Simulation summary

Formula  Space group  Case  Method  Remark  ⁶⁹Ga isotropic hyperfine coupling [MHz]  Anisotropic part (A∥ − a_iso)/2 of the ⁶⁹Ga hyperfine interaction [MHz]
GaN  -  Sn–vacancy complex (SnGa–VGa), charge +1, spin 3/2, about Cs symmetry, nucleus: Ga with 4 N at 1.93 to 1.95 Å, 1.93 Å from the atom with the most spin, mean of 2 alike, the higher in isotropic coupling's size of 2 such  PBEsol on HSE06 geometries  the ground state is unsure; the isotropic part lacks core polarization  -30.2  -0.55
β-Ga2O3  C2/m  Hf–Zn complex (HfGa–ZnGa), charge +1, spin 1/2, on the Ga site with 4 O at a mean 1.84 Å and the Ga site with 6 O at a mean 2.00 Å, about C1 symmetry, nucleus: Ga with 6 O at 1.92 to 2.06 Å, 2.02 Å from the atom with the most spin  r2SCAN on HSE06 geometries  the isotropic part lacks core polarization; in a test radical the isotropic part was over 25% off the all-electron value  -49.9  -0.33
GaAs  -  Si–Zn complex (SiAs–ZnGa), charge -1, spin 1/2, about C3v symmetry, nucleus: Ga with 1 Si at 2.38 Å and 3 As at 2.46 to 2.49 Å, 2.38 Å from the atom with the most spin, mean of 3 alike  hybrid DFT (HSE06)  the isotropic part lacks core polarization  -15.8  4.07